Calculated properties

Pt8PdAl2 in C2/m, (001) surface, 11.9 Å film
functional: PET-MAD-S 1.6 (machine-learned potential)
surface energy σ: 1.98 J m-2